rev-vdW-DF2 gives HfCp2Cl2 adsorbed on bare Cu(111) (undissociated, 1.14 molecules/nm²) a minimum Cl-Cu distance between adsorbate Cl and surface Cu of 2.56 Å.